{"compound": "iron platinum antimonide (Fe₃PtSb₈)", "space_group": "P2/m", "system": "(110) surface", "method": "RPBE", "adsorption energy of H by RPBE [eV]": 0.03, "adsorption energy of OH by RPBE [eV]": 0.29, "adsorption energy of H less that of OH by RPBE [eV]": -0.26}
{"compound": "K₂Pt₄As₂P(114) slab", "space_group": "I4̄m2", "system": "slab: large", "method": "RPBE", "adsorption energy of H by RPBE [eV]": -0.28, "adsorption energy of CO by RPBE [eV]": -1.157, "adsorption energy of H less that of CO by RPBE [eV]": 0.87}